Calculated properties

Crystal & Functional & Valence offset (film less substrate) [eV] & Conduction offset (film less substrate) [eV] \\
\hline
CoCr₂O₄(100) (Fd3̄m) on top of LaCuOS(001) (P4/nmm) & r²SCAN+rVV10 with HSE06 band edges & -1.08 & -0.08 \\